Computed values

According to HSE, a Ga vacancy near the interface of pseudomorphic Al0.25Ga0.75N on GaN(0001) (4.2 Å into the Al0.25Ga0.75N from interface 1, the Ga face, (0001), of GaN against Al0.25Ga0.75N, at a site bonded to 4 N) (remark: one site in one model; this method missed its lab check) has an a_iso (14N, atom with the most spin, q = 0) of 11.6 MHz.